With PBE0-D3(BJ)//ωB97X-D3(BJ), we obtain for the gas-phase dissociative ionization e⁻ + TiF4(py) → TiF4⁺ + pyridine + 2 e⁻ (py: pyridine) (remark: not checked against measurements) a thermochemical threshold energy at 0 K of 15.13 eV. Calculations on the electron-attachment-induced cleavage of vapor-phase MoF4(OH) into neutral MoF3(OH) and the atomic fluorine anion with r2SCAN-D4//ωB97X-D3(BJ) (remark: not checked against measurements) yield a thermochemical threshold energy at 0 K of 1.35 eV.